First-principles data

At the r2SCAN+rVV10 level, polar orthorhombic (Pca21) ZrO2 ((101) film at -1% biaxial strain, lowest unconstrained path found for polarization reversal in 32 formula units) (remark: not checked against measurements; its saddle is one of uniform reversal) shows a switching barrier of 46.1 meV per formula unit.
According to r2SCAN+rVV10, AlN (wurtzite), Mg content 25% and Ta content 12.5% of cation sites ((0001) film at -3% biaxial strain, one quasi-random Al30Mg12Ta6N48 cell, lowest unconstrained path found for polarization reversal in 48 formula units) (remark: not checked against measurements) has a switching barrier of 75.6 meV per formula unit.
At the r2SCAN+rVV10 level, the polar Pca2₁ phase of HfO2 with 3.12 cat.% La and H on 1.56% of anion sites (stress-free, one quasi-random Hf31LaO63H cell, uniform polarization reversal with oxygen crossing the cation planes, through Pbcm) (remark: not checked against measurements) shows a switching barrier of 164.2 meV per formula unit, an energy of the reversed state relative to the start, with the dopants left in place of -0.1 meV per formula unit and a spontaneous polarization (half the charge switched along c) of 67.3 μC/cm².
At the HSE06 on r2SCAN+rVV10 geometries level, wurtzite GaN with Zn on 25% of the cation sites and Sn on 25% of the cation sites (stress-free, one quasi-random Ga24Zn12Sn12N48 cell, uniform polarization reversal through the layered hexagonal structure) (remark: not checked against measurements) shows a switching barrier of 354.4 meV per formula unit.
At the HSE06 on r2SCAN+rVV10 geometries level, wurtzite GaN with Mg on 8.33% of the cation sites and Si on 8.33% of the cation sites ((0001) film at -2% biaxial strain, one quasi-random Ga40Mg4Si4N48 cell, lowest unconstrained path found for polarization reversal in 48 formula units) (remark: not checked against measurements) shows a switching barrier of 104.9 meV per formula unit.
At the PBEsol level, AlN (wurtzite), Li content 8.33% and Ti content 16.7% of cation sites (stress-free, one quasi-random Al36Ti8Li4N48 cell, lowest unconstrained path found for polarization reversal in 48 formula units) (remark: not checked against measurements) shows a switching barrier of 63.5 meV per formula unit.
At the PBEsol level, ZrO2:Lu (Pca2₁, 6.25% cation-site substitution, 1.56% of O sites vacant for charge balance) ((111) film at 0% biaxial strain, one quasi-random Zr30Lu2O63 cell, uniform polarization reversal with the polar and spacer layers swapping roles) (remark: not checked against measurements) shows a switching barrier of 34.1 meV per formula unit, an energy of the reversed state relative to the start, with the dopants left in place of 14.1 meV per formula unit and a spontaneous polarization (half the charge switched along c) of 49.2 μC/cm².
At the r2SCAN+rVV10 level, AlN (wurtzite), Be content 8.33% and Ge content 8.33% of cation sites (stress-free, one quasi-random Al40Be4Ge4N48 cell, uniform polarization reversal through the layered hexagonal structure) (remark: not checked against measurements) shows a switching barrier of 257.4 meV per formula unit, an energy of the reversed state relative to the start, with the dopants left in place of 0.0 meV per formula unit and a spontaneous polarization (half the charge switched along c) of 137.1 μC/cm².
At the HSE06 on r2SCAN+rVV10 geometries level, polar orthorhombic (Pca21) ZrO2 with N on 3.12% of the anion sites and compensating vacancies on 1.56% of the O sites ((001) film at +2% biaxial strain, Zr32O61N2 cell, uniform polarization reversal with oxygen crossing the cation planes, through Pbcm) (remark: not checked against measurements) shows a switching barrier of 191.4 meV per formula unit.
At the r2SCAN+rVV10 level, the polar Pca2₁ phase of HfO2 with 6.25 cat.% Sc and H on 3.12% of anion sites (stress-free, one quasi-random Hf30Sc2O62H2 cell, uniform polarization reversal through the tetragonal structure) (remark: not checked against measurements) shows a switching barrier of 79.2 meV per formula unit, an energy of the reversed state relative to the start, with the dopants left in place of 5.8 meV per formula unit and a spontaneous polarization (half the charge switched along c) of 51.4 μC/cm².
According to r²SCAN, HfO2:La (Pca2₁, 6.25% cation-site substitution, 1.56% of O sites vacant for charge balance) ((001) film at +2% biaxial strain, one quasi-random Hf30La2O63 cell, uniform polarization reversal through the tetragonal structure) (remark: not checked against measurements; the tetragonal structure is no minimum here, so the path may pass by others) has a switching barrier of 49.6 meV per formula unit, an energy of the reversed state relative to the start, with the dopants left in place of 39.8 meV per formula unit and a spontaneous polarization (half the charge switched along c) of 37.1 μC/cm².
According to PBEsol, Hf0.5Zr0.5O2:Sr (Pca2₁, 3.12% cation-site substitution, 1.56% of O sites vacant for charge balance) ((001) film at 0% biaxial strain, one quasi-random Zr16Hf15SrO63 cell, uniform polarization reversal with oxygen crossing the cation planes, through Pbcm) (remark: not checked against measurements) has a switching barrier of 149.8 meV per formula unit, an energy of the reversed state relative to the start, with the dopants left in place of 0.6 meV per formula unit and a spontaneous polarization (half the charge switched along c) of 65.1 μC/cm².
According to LDA, AlN (wurtzite), Ga content 16.7% and Gd content 16.7% of cation sites (stress-free, one quasi-random Al32Ga8Gd8N48 cell, lowest unconstrained path found for polarization reversal in 48 formula units) (remark: not checked against measurements) has a switching barrier of 69.9 meV per formula unit.
At the HSE06 on r2SCAN+rVV10 geometries level, polar orthorhombic ZrO2 (space group Pca2_1) with 3.12% of the cations replaced by Ge and 3.12% by Sn (stress-free, one quasi-random Zr30GeSnO64 cell, uniform polarization reversal with oxygen crossing the cation planes, through Pbcm) (remark: not checked against measurements) shows a switching barrier of 173.2 meV per formula unit.
According to LDA, ZnO (wurtzite), Na content 16.7% and In content 16.7% of cation sites (stress-free, one quasi-random Zn32Na8In8O48 cell, uniform polarization reversal through the layered hexagonal structure) (remark: not checked against measurements) has a switching barrier of 39.0 meV per formula unit and an energy of the reversed state relative to the start, with the dopants left in place of -5.6 meV per formula unit.
According to PBEsol, polar orthorhombic Hf0.5Zr0.5O2 (space group Pca2_1) with 6.25% of the cations replaced by Sr and 12.5% by Ta (stress-free, one quasi-random Hf13Zr13Ta4Sr2O64 cell, uniform polarization reversal with the polar and spacer layers swapping roles) (remark: not checked against measurements; another path to the same state is lower) has a switching barrier of 60.9 meV per formula unit.
At the r2SCAN+rVV10 level, polar orthorhombic (Pca21) Hf0.25Zr0.75O2 with Ti on 6.25% of the cation sites (stress-free, one quasi-random Zr23Hf7Ti2O64 cell, lowest unconstrained path found for polarization reversal in 32 formula units) (remark: not checked against measurements; may be too low; the saddle is unconfirmed) shows a switching barrier of 36.0 meV per formula unit.
According to LDA, ZnO (wurtzite), Li content 4.17% and Al content 4.17% of cation sites (stress-free, one quasi-random Zn44Li2Al2O48 cell, lowest unconstrained path found for polarization reversal in 48 formula units) (remark: not checked against measurements) has a switching barrier of 61.2 meV per formula unit.
According to HSE06 on r2SCAN+rVV10 geometries, Hf0.5Zr0.5O2:Sc (Pca2₁, 12.5% cation-site substitution, 3.12% of O sites vacant for charge balance) ((111) film at +2% biaxial strain, one quasi-random Hf14Zr14Sc4O62 cell, uniform polarization reversal with the polar and spacer layers swapping roles) (remark: not checked against measurements; the polar phase is strongly distorted) has a switching barrier of 21.9 meV per formula unit.
According to r2SCAN+rVV10, polar orthorhombic (Pca21) Hf0.75Zr0.25O2 with Sc on 12.5% of the cation sites and compensating vacancies on 3.12% of the O sites (stress-free, one quasi-random Hf21Zr7Sc4O62 cell, uniform polarization reversal with the polar and spacer layers swapping roles) (remark: not checked against measurements) has a switching barrier of 41.5 meV per formula unit, an energy of the reversed state relative to the start, with the dopants left in place of 27.5 meV per formula unit and a spontaneous polarization (half the charge switched along c) of 41.2 μC/cm².
According to r2SCAN+rVV10, AlN (wurtzite), In content 4.17% and La content 4.17% of cation sites (stress-free, one quasi-random Al44In2La2N48 cell, uniform polarization reversal through the layered hexagonal structure) (remark: not checked against measurements) has a switching barrier of 274.7 meV per formula unit, an energy of the reversed state relative to the start, with the dopants left in place of 1.2 meV per formula unit and a spontaneous polarization (half the charge switched along c) of 129.8 μC/cm².
According to HSE06 on r2SCAN+rVV10 geometries, polar orthorhombic (Pca21) Hf0.5Zr0.5O2 with Mg on 3.12% of the cation sites, compensating vacancies on 1.56% of the O sites and uncompensated vacancies on 1.56% of the O sites (stress-free, one quasi-random Zr16Hf15MgO62 cell, uniform polarization reversal through the tetragonal structure) (remark: not checked against measurements) has a switching barrier of 48.6 meV per formula unit.
At the HSE06 on r2SCAN+rVV10 geometries level, HfO2:Tb (Pca2₁, 12.5% cation-site substitution, 3.12% of O sites vacant for charge balance) (stress-free, one quasi-random Hf28Tb4O62 cell, uniform polarization reversal with oxygen crossing the cation planes, through Pbcm) (remark: not checked against measurements) shows a switching barrier of 202.9 meV per formula unit.
According to LDA, polar orthorhombic (Pca21) Hf0.5Zr0.5O2 with Sr on 3.12% of the cation sites, compensating vacancies on 1.56% of the O sites and uncompensated vacancies on 1.56% of the O sites (stress-free, one quasi-random Zr16Hf15SrO62 cell, uniform polarization reversal with oxygen crossing the cation planes, through Pbcm) (remark: not checked against measurements) has a switching barrier of 140.8 meV per formula unit, an energy of the reversed state relative to the start, with the dopants left in place of 7.9 meV per formula unit and a spontaneous polarization (half the charge switched along c) of 65.9 μC/cm².
At the r2SCAN+rVV10 level, wurtzite ZnO with Cd on 8.33% of the cation sites ((0001) film at -3% biaxial strain, one quasi-random Zn44Cd4O48 cell, uniform polarization reversal through the layered hexagonal structure) (remark: not checked against measurements) shows a switching barrier of 375.2 meV per formula unit, an energy of the reversed state relative to the start, with the dopants left in place of 0.0 meV per formula unit and a spontaneous polarization (half the charge switched along c) of 97.2 μC/cm².
According to PBEsol, GaN (wurtzite), Zn content 8.33% and Ge content 8.33% of cation sites (stress-free, one quasi-random Ga40Zn4Ge4N48 cell, uniform polarization reversal through the layered hexagonal structure) (remark: not checked against measurements) has a switching barrier of 431.2 meV per formula unit, an energy of the reversed state relative to the start, with the dopants left in place of 0.9 meV per formula unit and a spontaneous polarization (half the charge switched along c) of 133.8 μC/cm².
According to r²SCAN, ZnO (wurtzite), Na content 4.17% and B content 4.17% of cation sites (stress-free, one quasi-random Zn44Na2B2O48 cell, lowest unconstrained path found for polarization reversal in 48 formula units) (remark: not checked against measurements) has a switching barrier of 52.3 meV per formula unit.
According to r²SCAN, polar orthorhombic (Pca21) Hf0.5Zr0.5O2 with Ti on 12.5% of the cation sites ((111) film at -2% biaxial strain, one quasi-random Hf14Zr14Ti4O64 cell, uniform polarization reversal through the tetragonal structure) (remark: not checked against measurements; the tetragonal structure is distorted) has a switching barrier of 34.7 meV per formula unit, an energy of the reversed state relative to the start, with the dopants left in place of -0.9 meV per formula unit and a spontaneous polarization (half the charge switched along c) of 55.4 μC/cm².
At the HSE06 on r2SCAN+rVV10 geometries level, polar orthorhombic ZrO2 (space group Pca2_1) with 6.25% of the cations replaced by Ca and 6.25% by W (stress-free, one quasi-random Zr28Ca2W2O64 cell, lowest unconstrained path found for polarization reversal in 32 formula units) (remark: not checked against measurements) shows a switching barrier of 5.7 meV per formula unit.
According to PBEsol, polar orthorhombic ZrO2 (space group Pca2_1) with 6.25% of the cations replaced by Y and 3.12% by Mo (stress-free, one quasi-random Zr29Y2MoO64 cell, uniform polarization reversal through the tetragonal structure) (remark: not checked against measurements) has a switching barrier of 28.5 meV per formula unit, an energy of the reversed state relative to the start, with the dopants left in place of -5.5 meV per formula unit and a spontaneous polarization (half the charge switched along c) of 53.1 μC/cm².
According to LDA, polar orthorhombic (Pca21) HfO2 with Y on 9.38% of the cation sites and V on 9.38% of the cation sites (stress-free, one quasi-random Hf26Y3V3O64 cell, lowest unconstrained path found for polarization reversal in 32 formula units) (remark: not checked against measurements; the path passes a structure below both polar states) has a switching barrier of 26.2 meV per formula unit.
At the HSE06 on r2SCAN+rVV10 geometries level, GaN (wurtzite), Be content 16.7% and Zr content 16.7% of cation sites (stress-free, one quasi-random Ga32Be8Zr8N48 cell, uniform polarization reversal through the layered hexagonal structure) (remark: not checked against measurements) shows a switching barrier of 287.8 meV per formula unit.